Calculated properties

Within LDA+U, BaSrNi2O6 (P-6m2) is found to have a mean electron mass of 1.30 electron masses.

Mo5Se8Te2 (Cm) was studied in DFT-LDA (remark: doubtful), where its mean electron mass equals 0.62 electron masses.

Within DFT (PBEsol), SrPb2F6 (Immm) is found to have a mean electron mass of 0.76 electron masses.

Within r2SCAN meta-GGA, K2In2IBr5 (P1) (remark: doubtful) is found to have a mean electron mass of 0.46 electron masses.

CaGa2P2O7 (R32) was studied in LMBJ, where its mean electron mass equals 2.90 electron masses.

Na4AlGaF10 (C2/m) was studied in DFT (PBEsol) (remark: doubtful: it relaxed to a cell whose proportions differ from the given one's by over 8%), where its mean electron mass equals 0.59 electron masses.

Within r2SCAN+D3(BJ), a two-dimensional structure of Bi2STeI2 (Pm) (number of layers: 1) is found to have a mean electron mass of 0.27 electron masses.

ZrPtSSe3 (Cm) was studied in r2SCAN+D3(BJ), where its mean electron mass equals 0.44 electron masses.

A sheet of ScBiSb2Se6 (Cm) (1 layer) was studied in DFT-LDA, where its mean electron mass equals 0.19 electron masses.

Within BEEF-vdW, Ag2Al2SSe3 (C2) is found to have a mean electron mass of 0.17 electron masses.

Rb2KCu3As2 (R-3m) was studied in DFT (PBEsol), where its mean electron mass equals 0.43 electron masses.

Within rev-vdW-DF2, SnBiSbTe4 (P2/m) is found to have a mean electron mass of 0.12 electron masses.

Within DFT (PBEsol), HfMoO4 (I41/amd) is found to have a mean electron mass of 0.87 electron masses.

InAl3As2Sb2 (Cm) was studied in N12, where its mean electron mass equals 0.11 electron masses.

ScNbO4 (C2/c) was studied in r2SCAN meta-GGA, where its mean electron mass equals 1.54 electron masses.

Within r2SCAN+D3(BJ), Al2Se5 (Cc) is found to have a mean electron mass of 0.48 electron masses.

CsKNaP (P-3m1) was studied in HLE16, where its mean electron mass equals 0.31 electron masses.

Within r2SCAN meta-GGA, ScNbPt2Sn2 (Pmn21) is found to have a mean electron mass of 0.63 electron masses.

Within TASK, Na3BaCa2Sb2Bi (Amm2) (remark: doubtful) is found to have a mean electron mass of 0.38 electron masses.

Mg2ZrO4 (C2/m) was studied in r2SCAN meta-GGA, where its mean electron mass equals 0.83 electron masses.

Lu8O8H3F5 (R3m) was studied in HSE06 hybrid DFT, where its mean electron mass equals 1.61 electron masses.

Within r2SCAN+rVV10, Rb2CaZn2Se4 (C2/m) is found to have a mean electron mass of 0.24 electron masses.

A sheet of InSbS (C2/m) (2 layers) was studied in rVV10, where its mean electron mass equals 0.20 electron masses.

Cs2CdGeS4 (I-4) was studied in DFT (PBEsol), where its mean electron mass equals 0.41 electron masses.